{"formula": "Y4Rh3Pd", "sg": "P4/mmm", "case": "Ni-on-Rh substitution (site 3 of 3), sublattice concentration 1/12", "xc": "DFT-HSE06", "density of states within about 0.4 eV of the Fermi level [states/eV per atom]": 0.454}
{"formula": "Y5Pt2Ag", "sg": "I4/mcm", "case": "neutral Y on the Ag site, 32 atoms per supercell", "xc": "DFT-r2SCAN", "density of states within about 0.4 eV of the Fermi level [states/eV per atom]": 0.971}
{"formula": "RuPt6Pd", "sg": "P4/mmm", "case": "neutral Pt monovacancy (next to 8 Pt and 4 Ru), 32 atoms per supercell", "xc": "DFT-r2SCAN", "density of states within about 0.4 eV of the Fermi level [states/eV per atom]": 1.242}
{"formula": "RuO2", "sg": "P42/mnm", "case": "P substituting for Ru, 1 in 8", "xc": "DFT-PBEsol", "density of states within about 0.4 eV of the Fermi level [states/eV per atom]": 0.635}
{"formula": "CmPt2", "sg": "Fd-3m", "xc": "DFT-HSE06", "density of states within about 0.4 eV of the Fermi level [states/eV per atom]": 0.374, "spin polarisation near the Fermi level [%]": 8.41, "largest spin moment on one atom [μB]": 6.922}
{"formula": "HfAlC2", "sg": "P4/mmm", "case": "Sn substituting for Al, 1 in 8", "xc": "SCAN+rVV10", "density of states within about 0.4 eV of the Fermi level [states/eV per atom]": 0.486}
{"formula": "Ag2CuNTe4", "sg": "P-42_1m", "xc": "vdW-DF3-opt1", "density of states within about 0.4 eV of the Fermi level [states/eV per atom]": 0.536}
{"formula": "MoNiP", "sg": "P-62m", "xc": "DFT (LDA)", "density of states within about 0.4 eV of the Fermi level [states/eV per atom]": 0.667}
{"formula": "Ba5Ge2Bi", "sg": "I4/mcm", "case": "neutral Ba interstitial, 32-atom cell", "xc": "optPBE-vdW", "density of states within about 0.4 eV of the Fermi level [states/eV per atom]": 0.720}
{"formula": "Hf2TiMoN2", "sg": "Amm2", "case": "B-on-N substitution (next to 4 Hf, 1 Mo and 1 Ti), sublattice concentration 1/8", "xc": "HISS", "density of states within about 0.4 eV of the Fermi level [states/eV per atom]": 0.300}
{"formula": "U3Pt3Sn4", "sg": "I-43d", "xc": "DFT-PBEsol", "remark": "not the ground state", "density of states within about 0.4 eV of the Fermi level [states/eV per atom]": 2.107, "spin polarisation near the Fermi level [%]": 46.12, "largest spin moment on one atom [μB]": 0.930}
{"formula": "AlSnS2", "sg": "R-3m", "case": "neutral S monovacancy, 28 atoms per supercell", "xc": "r2SCAN+rVV10", "density of states within about 0.4 eV of the Fermi level [states/eV per atom]": 0.122}